Calculated properties

- the reaction CH3CH2C* → CH3CHC* + H* on Mo(321): harmonic transition-state theory on optB88-vdW//rev-vdW-DF2 (remark: the same calculation in rev-vdW-DF2 missed its lab check on barriers) 200 °C forward rate constant, log10(k/s⁻¹) 11.0, 300 °C forward rate constant, log10(k/s⁻¹) 11.4, 400 °C forward rate constant, log10(k/s⁻¹) 11.6, lg(k_rev/s⁻¹) at 300 °C, site-normalised, unit coverages 6.3